At the PET-OMat-S (machine-learned potential) level, La2NiZnO6 (C2/m) shows a lowest optical phonon at the zone centre (negative if imaginary) of 92.32 cm⁻¹.